Calculations on a K-for-Ta substitution in Ta$_4$N$_3$ (space group I4/mmm, #139) (vacancy-ordered rock-salt structure, the lowest of the inequivalent sites) with r2SCAN meta-GGA yield a q$_{Bader}$(K) of 0.57 e, a local magnetic moment on K of 0 Bohr magnetons, a relaxation volume ΔV$_{rel}$ of 6.9 Å3, a shortest K-N interatomic distance of 2.36 angstrom and a shortest K-Ta interatomic distance of 3.00 angstrom.